Computed values

At the HSE06@PBE level, CaZn2As2 (space group P-3m1) (under an applied pressure of 2 GPa) shows a calculated smallest direct gap of 1.300 eV.
According to PBEsol, hcp Y (remark: without LO-TO splitting) has a top optical phonon of 153 cm⁻¹.
According to LDA, bcc Mo ((001) plane strained biaxially by +0.8%) has a resistivity times mean free path, ρλ (in the basal plane) of 5.937 10⁻¹⁶ Ω m² and a resistivity times mean free path, ρλ (along c) of 5.792 10⁻¹⁶ Ω m².
At the LDA level, ordered AlSb0.75As0.25 (space group P-43m) shows a mean electron mass of 0.17 electron masses.
At the LDA level, D022 VAl3 (+1.5% strain applied along the [110] axis) shows a mean Fermi velocity of 2.157 10⁵ m/s, an energy relative to the unstrained cell of 3.004 meV/atom and a uniaxial stress, positive in tension of 4.483 GPa.
At the SevenNet-0 (machine-learned potential) level, IrCuAl (space group P3m1) shows a lowest optical phonon at the zone centre (negative if imaginary) of 73.78 cm⁻¹.
At the r2SCAN level, YB6 (space group Pm-3m) (under an applied pressure of 5 GPa) shows a volume of 9.5 Å³ per atom.
According to PBEsol, NiSi2 (space group Fm-3m) (at 4 GPa) has a resistivity at 300 K of 11.0 μΩ cm. As measured, NiSi2 (Fm-3m) at ambient pressure has a resistivity of 50 μΩ cm (approximate).
According to AM05, TaRu2Al (space group P4/mmm) has a calculated band gap of 0.00 eV.
According to PBEsol, KNaTe (space group P4/nmm) has a static permittivity of 8.9.
At the r2SCAN level, rock-salt ScS (+2.25% strain applied along the [110] axis) shows a density of states within about 0.2 eV of the Fermi level of 0.515 states/eV per atom, a mean Fermi velocity of 7.331 10⁵ m/s, an energy relative to the unstrained cell of 3.553 meV/atom and a uniaxial stress, positive in tension of 2.800 GPa.
At the PBEsol level, Nb3Ru2Al (space group P4/mmm) (remark: without LO-TO splitting) shows a top optical phonon of 302 cm⁻¹.
According to r2SCAN, Ti2HfC2N (space group I4mm) has a bulk modulus of 260 GPa.
According to MACE-MPA-0 (machine-learned potential), In2GaN3 (space group P-3m1) ((0001) plane strained biaxially by +1%) (remark: without LO-TO splitting) has a top optical phonon of 510 cm⁻¹.
At the LDA level, B1 RbF shows a mean electron mass of 0.45 electron masses.
At the LDA level, TiNb3 (space group P4/mmm) shows a volume of 16.8 Å³ per atom.